Calculated properties

Crystal, Symmetry, Theory, Result
CeYO₂I₂, "P4mm, no. 99", r²SCAN+rVV10 shifted to the HSE06 gap, n(0) 1.97; optical permittivity ε_opt 3.88; refractive index n (λ = 589 nm) 2.00; birefringence Δn at long wavelengths 0.087; birefringence value (Δn) at λ = 589 nm 0.094; Abbe number Vd 43
C₁₁H₁₀O₄, "P1̄, no. 2", r²SCAN+rVV10 shifted to the HSE06 gap, n(0) 1.74; optical permittivity ε_opt 3.02; refractive index n (λ = 589 nm) 1.78; birefringence Δn at long wavelengths 0.284; birefringence value (Δn) at λ = 589 nm 0.321; Abbe number Vd 22
Sr₂NpO₅(OH), "P1, no. 1", r²SCAN shifted to the HSE06 gap with spin–orbit coupling, n(0) 1.95; optical permittivity ε_opt 3.81; refractive index n (λ = 589 nm) 2.02; birefringence Δn at long wavelengths 0.133; birefringence value (Δn) at λ = 589 nm 0.134; Abbe number Vd 14
CaMg₃₀MnO₃₂, "P4/mmm, no. 123", r²SCAN+U shifted to the HSE06 gap, n(0) 1.71; optical permittivity ε_opt 2.92; refractive index n (λ = 589 nm) 1.73; birefringence Δn at long wavelengths 0.000; birefringence value (Δn) at λ = 589 nm 0.000; Abbe number Vd 62
LaAl(BO₃)₂, "R3̄, no. 148", r²SCAN shifted to the HSE06 gap, n(0) 1.74; optical permittivity ε_opt 3.02; refractive index n (λ = 589 nm) 1.75; birefringence Δn at long wavelengths 0.052; birefringence value (Δn) at λ = 589 nm 0.053; Abbe number Vd 70
Ba₃Sr₃As₂P₄, "P6̄2m, no. 189", r²SCAN+rVV10 shifted to the HSE06 gap, "n(0) 2.67; optical permittivity ε_opt 7.12; refractive index n (λ = 589 nm) 3.23; birefringence Δn at long wavelengths 0.438; birefringence value (Δn) at λ = 589 nm 0.785; E_onset (direct absorption, α = 1/μm) 1.77 eV"
Pb₂TeBr₂, "P3̄m1, no. 164", r²SCAN+rVV10 shifted to the HSE06 gap, "n(0) 2.89; optical permittivity ε_opt 8.35; refractive index n (λ = 589 nm) 3.34; birefringence Δn at long wavelengths 0.135; birefringence value (Δn) at λ = 589 nm 0.229; E_onset (direct absorption, α = 1/μm) 2.59 eV"
AlSeBr₇, "Pc, no. 7", r²SCAN+rVV10 shifted to the HSE06 gap, n(0) 2.10; optical permittivity ε_opt 4.43; refractive index n (λ = 589 nm) 2.27; birefringence Δn at long wavelengths 0.108; birefringence value (Δn) at λ = 589 nm 0.134; Abbe number Vd 7.5